Calculated properties

monoclinic HfO2 (P21/c), F on O's site next to Nb on Hf's site, charge 0, spin 1, on the O site with 3 Hf at a mean 2.08 Å, about C1 symmetry, nucleus: Hf with 7 O at 2.05 to 2.26 Å, 3.35 Å from the atom with the most spin
functional: r²SCAN on HSE06 geometries
remark: hardly checked against measurements for such a metal; the isotropic part lacks core polarization
isotropic ¹⁷⁷Hf hyperfine coupling a: 7.29 MHz
axial ¹⁷⁷Hf hyperfine coupling b (A∥ = a + 2b): -0.20 MHz